First-principles data

| formula | space group | functional | surface energy per unit area [J/m2] |
|---|---|---|---|
| AlSiTe3(10-13) surface | P-31m | r2SCAN | 0.12 |